Simulation summary

Within DFT (PBEsol), polar orthorhombic ZrO$_2$ (space group Pca2_1) with 3.12% of the cations replaced by Zn and 3.12% by Mo (zero external stress, random alloy modelled by one Zr$_{30}$ZnMoO$_{64}$ SQS) (remark: not checked against measurements) is found to have a K$_{VRH}$ of 190 GPa and a G$_{VRH}$ of 95 GPa.
The reaction Si-H* + AlMe2(OiPr) → Si-AlMe(OiPr)* + CH4 (ligand exchange on a hydrogen-ended surface) on H-saturated Si(100)-(2×1) dimer surface, one H per dimer atom (1.18 nm² supercell) was studied in transition-state theory on ωB97M-V//r2SCAN+rVV10 (remark: not checked against measurements), where its log10 of the surface reaction rate constant in s⁻¹, starting from the adsorbed state, at 100 °C equals -7.0, its log10 of the surface reaction rate constant in s⁻¹, starting from the adsorbed state, at 200 °C equals -2.8, its log10 of the surface reaction rate constant in s⁻¹, starting from the adsorbed state, at 300 °C equals -0.1 and its log10 of the surface reaction rate constant in s⁻¹, starting from the adsorbed state, at 400 °C equals 1.8.
Within r2SCAN+rVV10, the reaction Si-O + NH3 → Si-NH2 + H-O of one molecule with one Si-O bond in vitreous Si$_4$O$_5$N$_2$ (at one 1.62 Å bond picked as typical, with the attacked Si bonded to 3 O and 1 N, and the leaving O to 2 Si at an angle of 124° to the bond, before the molecule comes) (remark: a learned potential made the glass) is found to have a net charge on the attacked Si by Bader partitioning of 3.23 e and a QTAIM charge of the leaving O atom of -1.63 e.
An O atom (bonded to 4 In; 3.57 Å from the defect) at an O vacancy holding two H (charge +2; as one H on metal and a hydroxyl; the missing O was bonded to 4 In; nearest metals In at 2.0 Å, In at 2.3 Å, In at 2.4 Å, In at 3.0 Å and In at 3.7 Å) in amorphous-phase In$_2$O$_3$ was studied in HSE06 on r2SCAN geometries (remark: such values missed their lab check; a learned potential made the glass), where its ¹⁷O C_Q equals 2.81 MHz.